When an O atom (bonded to 2 Ga and 1 Zn at 1.82 to 1.95 Å) in a-InGaZnO₄ (cooling rate 3 K/ps) (defect-free, quenched sample 7) is calculated with LAK on r2SCAN geometries (remark: such values missed their lab check; a learned potential made the glass), the NQCC C_Q for ¹⁷O is 4.39 MHz.